Calculated properties

PBEsol run on otherwise hydrogen-saturated 2×1 silicon (001) surface, band of the umbrella of SiH3 bonded to Ge (2 modes per cell) at the reacting site after the step Si2H6(g) → SiH3* + SiH3* (at the two atoms of one dimer (bare Ge and bare Ge)), computational cell 2.4 nm² in area (remark: the product may have lower forms) finished: harmonic wavenumber (intensity-weighted mean) = 799 cm-1
rev-vdW-DF2 run on amorphous SiO₂ with a surface OH density of 4.1 nm⁻², band of the bend of OH bonded to Si (the lower in wavenumber of 2 such; one mode per cell) at the reacting site after the step O-H* + O-SiMe2(NMe2)* → (O)2SiMe2* + HNMe2 (earlier: SiMe2(NMe2)2 binds at O-H and loses NMe2 as HNMe2), computational cell 1.5 nm² in area (remark: such values missed their lab check in r2SCAN+rVV10; one small patch, and a learned potential made the glass; the product may have lower forms) finished: harmonic wavenumber = 830 cm-1
PBEsol run on clean β-Si₃N₄(0001) surface, band of the C-H stretch of CH2 bonded to C and N (the 2nd highest in wavenumber of 3 such; 3 modes per cell) at the reacting site after the step Hf(NEtMe)4 → Hf(NEtMe)3* + NEtMe*, computational cell 1.5 nm² in area (remark: such values missed their lab check in r2SCAN+rVV10; the product may have lower forms) finished: harmonic wavenumber (intensity-weighted mean) = 2920 cm-1
rev-vdW-DF2 run on AlN(10-10), with one NH2 on each top Al and one H on each top N, band of the C-H stretch of CH3 bonded to N (the 3rd highest in wavenumber of 3 such; one mode per cell) at the reacting site after the step N-H* + Hf(NMe2)4 → N-Hf(NMe2)3* + HNMe2, 0.9 nm² cell (remark: the product may have lower forms) finished: harmonic wavenumber = 2807 cm-1
HSE06 at r2SCAN's lattice run on monoclinic hafnia, complex formed by a Si atom occupying a Hf lattice site and a Sn atom occupying a Hf lattice site, charge 0, C1 symmetry, local vibrational mode: the 3rd highest of 3 (remark: its lab check passed, but had no case like this; may lie within the host's longitudinal optical band) finished: harmonic wavenumber = 858 cm-1
RPBE at r2SCAN's lattice run on alpha-Al2O3 [R-3c], Cl on O's site next to interstitial H, charge +2, C1 symmetry, local vibrational mode: the 3rd highest of 3, a bend or wag of H across its bond to O finished: harmonic wavenumber = 964 cm-1